Computed values

rev-vdW-DF2 predicts that Ta4GeS7 (R3m, #160) (middle pair) has a density of electronic states g(E) within roughly 0.4 eV on either side of the Fermi level of 0.565 states/eV per atom.
PBEsol predicts that V2Co (I4/mcm, #140) has a density of electronic states g(E) within roughly 0.4 eV on either side of the Fermi level of 1.183 states/eV per atom.
HSEsol predicts that a Mg-on-Ti substitution (site 2 of 2) in Ti4TaV3C4 (R3m, #160) (1 in 8) has a density of electronic states g(E) within roughly 0.4 eV on either side of the Fermi level of 0.485 states/eV per atom.
SG4 predicts that Ti3Ru3Ir2PtSn3 (Imm2, #44) has a density of electronic states g(E) within roughly 0.4 eV on either side of the Fermi level of 0.373 states/eV per atom and an enthalpy of mixing ΔH_mix from the I-4m2 end members TiRuIrSn and TiRuPtSn of -1.089 meV per atom.
MS-PBEl gives Pt3NiCuAl7 (Amm2, #38) a density of electronic states g(E) within roughly 0.4 eV on either side of the Fermi level of 0.364 states/eV per atom.
r²SCAN gives a Ge-on-Si substitution in Y2PtSi3 (P6/mmm, #191) (1 in 12) a density of electronic states g(E) within roughly 0.4 eV on either side of the Fermi level of 0.303 states/eV per atom.
r²SCAN+SOC predicts that a Cd-on-Ca substitution in CaAl4 (I4/mmm, #139) (1 in 9) has a density of electronic states g(E) within roughly 0.4 eV on either side of the Fermi level of 0.310 states/eV per atom.
r²SCAN gives a neutral Fe vacancy in NbFeNiGa (F-43m) (32-atom cell) a density of electronic states g(E) within roughly 0.4 eV on either side of the Fermi level of 0.471 states/eV per atom, a spin polarization ratio near the Fermi energy of 8.25 %, a total spin magnetic moment of the cell of 14.1 μ_B and a maximum local spin moment of 1.712 μ_B.
M11-L gives SrAlSi2 (P-3m1, #164) a density of electronic states g(E) within roughly 0.4 eV on either side of the Fermi level of 0.156 states/eV per atom.
optB86b-vdW gives a neutral Sn-on-S antisite (site 4 of 7) in ordered SnS1.75Te0.25 (Pm, #6) (24-atom cell) a density of electronic states g(E) within roughly 0.4 eV on either side of the Fermi level of 0.233 states/eV per atom.
r²SCAN+rVV10 predicts that a Mo-on-Fe substitution (site 1 of 4) in Fe4Co4PtNi (P4mm, #99) (1 in 16) has a density of electronic states g(E) within roughly 0.4 eV on either side of the Fermi level of 0.509 states/eV per atom, a spin polarization ratio near the Fermi energy of -33.63 % and a maximum local spin moment of 3.144 μ_B.
r²SCAN predicts that Ca6Sc2Cu3Au5 (I4mm, #107) has a density of electronic states g(E) within roughly 0.4 eV on either side of the Fermi level of 0.629 states/eV per atom and an enthalpy of mixing ΔH_mix from the P4/mmm end members Ca3ScAu4 and Ca3ScCu4 of -0.823 meV per atom.
PBEsol predicts that HfCoGe (P4/nmm, #129) has a density of electronic states g(E) within roughly 0.4 eV on either side of the Fermi level of 0.705 states/eV per atom.
HSE06 predicts that the neutral La vacancy (next to 8 Si and 4 Zn) in LaZnSi (I-4m2, #119) (30-atom cell) has a density of electronic states g(E) within roughly 0.4 eV on either side of the Fermi level of 0.414 states/eV per atom.
TM predicts that a neutral Cu interstitial in SnSi7 (P21/m) (32-atom cell) has a density of electronic states g(E) within roughly 0.4 eV on either side of the Fermi level of 0.159 states/eV per atom.
HSE12s gives SrMgSc2Au4 (R-3m, #166) a density of electronic states g(E) within roughly 0.4 eV on either side of the Fermi level of 0.523 states/eV per atom.